DFT results

r2SCAN meta-GGA run on AlOsY [Imma] finished: magnetic moment = 0.00 μB/atom